Simulation summary

melt-quenched amorphous InGaZnO4 (quench rate 270 K/ps), In atom (bonded to 6 O; 2.66 Å from the defect) at interstitial H (charge -1; as H on metal; nearest metals Zn at 1.6 Å, Zn at 2.0 Å, In at 2.7 Å, Ga at 2.8 Å and Zn at 3.1 Å) by DFT (r2SCAN) (remark: such values missed their lab check, which had only other elements; a learned potential made the glass; usually not the lowest form at this charge; includes a lasting rearrangement of the glass) -> quadrupole coupling C_Q of ¹¹⁵In -253 MHz, field-gradient asymmetry η 0.19